C4H8N2O2Se (P-1), +0.5% biaxial strain in the (010) plane
functional: PBEsol+D3(BJ)
hole conductivity effective mass (directional harmonic mean): 4.243 m₀